DFT results

transition-state theory on HSE06-D3(BJ)//r2SCAN+rVV10 predicts that the reaction C4H9S* + H* → BuSH at a full inhibitor layer of butanethiol (bound by BuSH + OH* → C4H9S* + H2O; 2.7 per nm²) on non-crystalline TiO2 with 4.1 surface OH groups per square nanometer (1.46 nm² cell) (remark: r2SCAN+rVV10 missed its lab check on layers' densities and losses; one patch of a glass that a learned potential made; the reference surface relaxed to a lower form) has a Arrhenius activation energy of desorption of the gaseous product (250 °C) of 1.00 eV and a log10 of the rate constant of desorption of the gaseous product in s⁻¹ (250 °C) of 8.0.

rev-vdW-DF2 predicts that the reaction cyclo[CCHCHCHCHCH]* → CHCHCHCHCHC* on Si-terminated tetragonal MoSi2(112) (remark: not checked against measurements) has a reaction energy (each species adsorbed separately) of 0.72 eV.

optB88-vdW//rev-vdW-DF2 gives CH2C(C)O(ads) → CHC(C)O(ads) + H(ads) on the Rh(211) surface (remark: the same calculation in rev-vdW-DF2 missed its lab check) an activation barrier from the adsorbed reactant of 0.81 eV.

LAK on r2SCAN geometries gives a Zn atom (bonded to 4 O; 3.26 Å from the defect) at interstitial H (charge -1; as H on metal; nearest metals Zn at 1.7 Å, Zn at 1.7 Å, Zn at 2.9 Å, In at 2.9 Å and Zn at 3.1 Å) in amorphous InZnO_x (In/Zn = 1/3) (remark: such values missed their lab check; a learned potential made the glass; usually not the lowest form at this charge) a quadrupole coupling C_Q of ⁶⁷Zn of -13.4 MHz.

optB88-vdW//rev-vdW-DF2 gives SiI2 adsorbed on Si-terminated NbSi2(10-12) (remark: the same calculation in rev-vdW-DF2 missed its lab check; the surface itself rearranges; some starts fell apart, so it may be short-lived) an adsorption energy (negative if bound) of -2.29 eV and a formation energy (against HI(g), SiH4(g) and H2(g)) of -2.42 eV.

ωB97X-D3(BJ) predicts that gaseous FeH2(CO)⁺ (quartet, rearranged, cation of: carbonyldihydridoiron) has a Hirshfeld charge on the Fe atom of 0.59 e, a Hirshfeld charge on each H atom of 0.10 e, a Hirshfeld spin population on the Fe atom of 3.00 and a Hirshfeld spin population on each H atom of 0.01.

RPBE//rev-vdW-DF2 gives the CH3 adlayer on the Al-terminated Al3Ti(110) surface (1.4 nm² cell) (remark: not checked against measurements) a mean adsorption energy per adsorbate (negative if bound) (0.7 per nm²) of -1.61 eV, a mean adsorption energy per adsorbate (negative if bound) (4.3 per nm²) of -1.64 eV and a mean adsorption energy per adsorbate (negative if bound) (5.7 per nm²) of -1.53 eV.

optB88-vdW//rev-vdW-DF2 gives adsorbed (CH3)2NNH2 on N/Ti-terminated TiN(100) (remark: the same calculation in rev-vdW-DF2 missed its lab check) an adsorption energy (negative if bound) of -1.26 eV and a formation energy (against CH4(g), NH3(g) and H2(g)) of 2.12 eV.

scalar-relativistic r2SCAN gives an isolated pair of neutral Li and Al atoms (lowest electronic state found, spin-unrestricted) an expectation value of S² (0.6 Å apart) of 2.10, an expectation value of S² (0.7 Å apart) of 2.11, an expectation value of S² (0.8 Å apart) of 2.11, an expectation value of S² (0.9 Å apart) of 2.10, an expectation value of S² (1 Å apart) of 2.10 and an expectation value of S² (1.1 Å apart) of 2.09.

r2SCAN + SOC + Boltzmann transport with a constant relaxation time predicts that NbNiTe5 (#63) (r2SCAN structure, axes a < b < c) (remark: the same calculation in r2SCAN missed its lab check on Hall coefficients for a constant mean free path; without dispersion, so weakly bound layers or chains may lie too far apart; a component's sign depends on the scattering that is assumed; so anisotropic that a polycrystal's value can lie far from the mean) has an ordinary weak-field Hall coefficient at 295 K (negative if electron-like) (field along a) of -41.4 ×10⁻¹⁰ m³/C, an ordinary weak-field Hall coefficient at 295 K (negative if electron-like) (field along b) of 7.04 ×10⁻¹⁰ m³/C, an ordinary weak-field Hall coefficient at 295 K (negative if electron-like) (field along c) of -4.41 ×10⁻¹⁰ m³/C and an ordinary weak-field Hall coefficient at 295 K (negative if electron-like) (averaged over directions) of -12.9 ×10⁻¹⁰ m³/C.

DFT (LDA) predicts that Ga-substituted polar orthorhombic Hf0.5Zr0.5O2 with Ga on 6.25% of cation sites and 1.56% of the O sites vacant to compensate it (clamped to the polar phase's (001) plane at +3% biaxial strain, in its own lowest orientation, one quasi-random Hf15Zr15Ga2O63 cell) (remark: not checked against measurements) has an energy relative to the monoclinic film of 79.8 meV per formula unit.

DFT (r2SCAN) predicts that an In atom (neighbours O at 2.09, 2.10, 2.12, 2.21 and 2.31 Å; nearest metal Ga at 3.13 Å; 2.37 Å from the defect) at an O vacancy (charge +1; the missing O was bonded to 2 In and 2 Ga; nearest metals In at 2.0 Å, In at 2.4 Å, Ga at 2.4 Å, Ga at 2.7 Å and Zn at 3.1 Å) in amorphous multicomponent oxide with In, Ga and Zn cations in a mole ratio of 2:3:1 (remark: a learned potential made the glass; it may ionize in a larger cell; this form is never the stable one in HSE06) has a net s spin on the atom (in its PAW sphere) of 0.014 electrons, a net p spin on the atom (in its PAW sphere) of 0.009 electrons and a net d spin on the atom (in its PAW sphere) of 0.004 electrons.